Within hybrid DFT (HSE06), a substitutional nitrogen impurity at the oxygen site next to a substitutional nitrogen impurity at the oxygen site in zincite (zinc oxide) (charge +1, spin 1/2, about C1 symmetry, nucleus: Zn with 3 O at 1.92 to 1.93 Å and 1 N at 2.11 Å, 2.82 Å from the atom with the most spin) (remark: this charge is never the stable one) is found to have a quadrupole coupling constant of ⁶⁷Zn of 40.2 MHz, an EFG asymmetry (Vxx − Vyy)/Vzz of 0.05, a N↑ − N↓ in the atom's Voronoi cell of 0.025 electrons, an atomic s spin population ρs (PAW sphere) of 0.006 electrons, an integrated p spin density inside the atomic PAW sphere of 0.011 electrons and a d-projected spin magnetization within the atom's PAW sphere of 0.007 electrons.
A zinc vacancy defect next to the hydrogen interstitial in InGaZnO4 (IGZO) in P2/m, monoclinic (Ga and Zn ordered in rows, charge 0, spin 1/2, about C1 symmetry, nucleus: Zn with 4 O at 1.97 to 2.00 Å, 2.0 Å from the atom with the most spin) was studied in hybrid DFT (HSE06) (remark: this charge is never the stable one), where its quadrupole coupling constant of ⁶⁷Zn equals 10.4 MHz, its EFG asymmetry (Vxx − Vyy)/Vzz equals 0.69, its N↑ − N↓ in the atom's Voronoi cell equals -0.001 electrons, its atomic s spin population ρs (PAW sphere) equals -0.004 electrons, its integrated p spin density inside the atomic PAW sphere equals -0.006 electrons and its d-projected spin magnetization within the atom's PAW sphere equals 0.008 electrons.